Simulation summary

## BaPt$_{4}$Ge$_{12}$ (space group Im$\bar{3}$, no. 204), neutral $\mathrm{v_{Ge}}$ defect, Ge-rich
r²SCAN results
formation energy: 1.42 eV

## (001) Sr$_{5}$W$_{3}$O$_{14}$ surface (space group Cc, no. 9), Sr-terminated, with Sr and O beneath, from the bulk band edges
HSE results
ionization potential: 4.60 eV

## CaMgP$_{2}$O$_{7}$ (calcium magnesium pyrophosphate) (space group P$\bar{1}$, no. 2), $\mathrm{Mg_{i}}$ defect
r2SCAN with HSE06 band edges results
remark: further charges may be stable
transition level above valence band (+2/0): 5.19 eV
transition level below conduction band (+2/0): 2.03 eV

## (001) La$_{2}$Zn$_{2}$O$_{5}$ surface (space group Pnma, no. 62), terminated by 2 O, with O beneath
r²SCAN results
surface energy: 0.95 J/m²

## ordered Mg$_{0.5}$Cd$_{0.5}$O (space group Cm, no. 8), $\mathrm{Pr_{Cd}}$ defect, site 2a at 0.51 0 0.51
r2SCAN with HSE06 band edges results
remark: 4f levels left out
transition level above valence band (+1/0): 2.36 eV
transition level below conduction band (+1/0): 0.06 eV

## (001) CoMnS$_{2}$ surface (space group P$\bar{4}$m2, no. 115), S-terminated, with CoMn beneath
r2SCAN+rVV10 results
work function: 5.30 eV

## Ag$_{6}$W$_{3}$O$_{8}$(TeO$_{3}$)$_{4}$ (space group C2/c, no. 15), $\mathrm{Te_{Ag}}$ defect, site 8f at 0.11 0.15 0.7, in equilibrium with the phases into which the crystal would decompose
r2SCAN with HSE06 band edges results
formation energy with Fermi level in mid gap: 2.74 eV

## ScAg$_{2}$Al (space group Fm$\bar{3}$m, no. 225), nickel dissolved at low concentration
r²SCAN results
remark: it replaces Ag; with a chemical potential of -0.07 eV for the replaced atom
heat of solution from its element: -0.30 eV